Calculated properties

| Formula | System | Method | Remark | Result |
|---|---|---|---|---|
| Pca2₁ ZrO₂ with Ge on 3.12% and Sn on 3.12% of the cation sites | fully relaxed (zero stress), one Zr₃₀GeSnO₆₄ SQS realization, single ferroelectric domain, Voigt axes 1 ∥ long lattice vector and 3 ∥ P counted from fluorite | HSE06 | not checked against measurements | second-order elastic constant C11 278 GPa; second-order elastic constant C22 382 GPa; second-order elastic constant C33 386 GPa; second-order elastic constant C23 126 GPa; second-order elastic constant C13 75 GPa; second-order elastic constant C12 103 GPa |
| polar orthorhombic (Pca21) HfO₂ with K on 6.25% of the cation sites and compensating vacancies on 4.69% of the O sites | fully relaxed (zero stress), one Hf₃₀K₂O₆₁ SQS realization, single ferroelectric domain, Voigt axes 1 ∥ long lattice vector and 3 ∥ P counted from fluorite | r²SCAN+rVV10 | not checked against measurements; the polar phase is strongly distorted | second-order elastic constant C11 336 GPa; second-order elastic constant C22 361 GPa; second-order elastic constant C33 366 GPa; second-order elastic constant C23 126 GPa; second-order elastic constant C13 110 GPa; second-order elastic constant C12 129 GPa |
| ZnO (wurtzite), Mn content 4.17% of cation sites | stress-free, Zn₄₆Mn₂O₄₈ SQS supercell, one configuration, monodomain | r2SCAN | not checked against measurements; the gap is narrow, which makes responses unsure | second-order elastic constant C11 207 GPa; second-order elastic constant C12 128 GPa; second-order elastic constant C13 113 GPa; second-order elastic constant C33 218 GPa; second-order elastic constant C44 37 GPa |
| polar orthorhombic Pca21 phase of HfO₂ with sulfur on 6.25% of the anion sites | zero stress, Hf₃₂O₆₀S₄ supercell, single domain, axis 1 ∥ long axis, axis 3 ∥ P (fluorite reference) | r²SCAN+rVV10 | not checked against measurements | second-order elastic constant C11 382 GPa; second-order elastic constant C22 354 GPa; second-order elastic constant C33 345 GPa; second-order elastic constant C23 130 GPa; second-order elastic constant C13 113 GPa; second-order elastic constant C12 174 GPa |
| polar Pca2₁ HfO₂ with cation-site La and anion-site H fractions of 3.12% and 1.56% respectively | fully relaxed (zero stress), one Hf₃₁LaO₆₃H SQS realization, single ferroelectric domain, Voigt axes 1 ∥ long lattice vector and 3 ∥ P counted from fluorite | r2SCAN | not checked against measurements | second-order elastic constant C11 369 GPa; second-order elastic constant C22 403 GPa; second-order elastic constant C33 395 GPa; second-order elastic constant C23 131 GPa; second-order elastic constant C13 107 GPa; second-order elastic constant C12 143 GPa |
| polar orthorhombic (Pca21) ZrO2 with Al on 12.5% of the cation sites and compensating vacancies on 3.12% of the O sites, with the dopants filling adjacent cation planes in turn, normal to the polar phase's c axis | stress-free, Zr28Al4O62 cell, single domain, axis 1 the long one and 3 along the polarization as counted from fluorite | PBEsol | not checked against measurements | second-order elastic constant C11 272 GPa; second-order elastic constant C22 354 GPa; second-order elastic constant C33 355 GPa; second-order elastic constant C23 121 GPa; second-order elastic constant C13 80 GPa; second-order elastic constant C12 113 GPa |
| wurtzite ZnO with Cd on 25% of the cation sites | (0001) film at -3% biaxial strain, one quasi-random Zn36Cd12O48 cell, single domain | r2SCAN | not checked against measurements | second-order elastic constant C11 185 GPa; second-order elastic constant C12 126 GPa; second-order elastic constant C13 120 GPa; second-order elastic constant C33 243 GPa; second-order elastic constant C44 25 GPa |